Within r2SCAN+rVV10, polar orthorhombic HfO2 (space group 29) with cation-site Ba at 6.25% and compensating O vacancies on 3.12% of the O sublattice ((001)-oriented film at -2% epitaxial strain, biaxial, one Hf30Ba2O62 special quasirandom structure, uniform switching through the Pbcm phase, oxygen ions passing through the cation planes) is found to have a volume per cation at the transition state of 32.85 Å3 and a calculated band-gap energy (at the transition state) of 4.03 eV. (001)-oriented polar orthorhombic Hf0.5Zr0.5O2 (space group Pca2_1) between short-circuited (110)-oriented tungsten electrodes (8 cation planes thick, ordered alloy, bcc W strained to fit the film, abrupt single-domain model, polarization counted from cubic fluorite, polarized from bottom to top, with one added O atom in the top electrode, one per 79 Å², neutral cell) was studied in RPBE on r2SCAN+rVV10 geometries (remark: not checked against measurements), where its ΔEf(added O), O2 reference at 0 K, uncorrected equals -0.57 eV. Within HSE06 on r2SCAN+rVV10 geometries, a Pca2_1 ZrO2 (011) slab in vacuum (8 cation layers) (Ps along c, 2 × (OH⁻ on the + face, H⁺ on the − face) adsorbed per cell of area 38 Å²) (remark: not checked against measurements; includes the effect of the field from its faces' net charge; the bare film is only metastable; it may have no barrier to the lower form; only metastable) is found to have an energy of reaction of the pristine film with H2O, per charge pair formed on its faces (negative if exothermic) of -1.346 eV. A Ga atom (with a share of the trapped electrons; neighbours O at 1.93, 1.93, 2.01 and 2.05 Å; nearest metal In at 2.86 Å; 1.86 Å from the defect) at an O vacancy (charge 0; the missing O was bonded to 1 In and 2 Ga; nearest metals In at 1.5 Å, Ga at 1.9 Å, In at 3.2 Å, Ga at 3.2 Å and Ga at 3.4 Å) in amorphous ternary oxide containing indium and gallium in a mole ratio of 2 to 1 was studied in LAK ΔSCF on r2SCAN geometries (remark: not checked against measurements; a learned potential made the glass; includes a lasting rearrangement of the glass), where its XPS chemical shift ΔEb of the Ga 2p level relative to its mean in the defect-free film equals -0.46 eV. Within DFT-r2SCAN, solute Nb atoms in tungsten in No. 223 (remark: this method missed its lab check on differences between solutes) is found to have an equilibrium activation energy for diffusion by the vacancy mechanism, relative to its most stable site of 6.88 eV. polar orthorhombic ZrO2 (space group 29) with cation-site Al at 12.5% and compensating O vacancies on 3.12% of the O sublattice (film orientation (111), 0% biaxial strain, Zr28Al4O62 simulation cell, one quasi-random structure) was studied in DFT-PBEsol (remark: not checked against measurements; the polar phase is strongly distorted), where its lattice parameter a equals 5.232 angstrom, its lattice constant b equals 4.994 angstrom and its c equals 5.070 angstrom. The band of the rock of CH2 bonded to two C (the lower in wavenumber of 2 such; one mode per cell) at the reacting site after the step O-H* + Ir(MeCp)(chd) → O-Ir(chd)* + MeCpH (chd = 1,3-cyclohexadiene) on low-cristobalite SiO2(101) (single-silanol coverage: 4.9 nm⁻²) (cell area 1.6 nm²) was studied in DFT-PBEsol (remark: such values missed their lab check in r2SCAN+rVV10; the product may have lower forms), where its harmonic frequency equals 762 cm-1. Vacancy-mediated migration of Be in molybdenum monocarbide in No. 187 (substitutional on the C site, paired with V_C) was studied in DFT-r2SCAN (remark: this method missed its lab check), where its Ea for diffusion at constant cv equals 2.09 eV.